Computed values

orthorhombic ordered Ga0.5Al0.5As in C222, #21, (010) biaxial strain, ε∥ = +3%, ε⊥ = 0 / GGA-PBE / energy relative to the unstrained structure: 18.26 meV atom⁻¹ / mean in-plane stress (negative in compression): 3.871 GPa
rhombohedral TaNb2N3 (tantalum niobium nitride) in R32, #155, (0001) plane strained biaxially by -2% / GGA-PBEsol / perpendicular strain ε⊥ along the (0001) normal: 0.780 %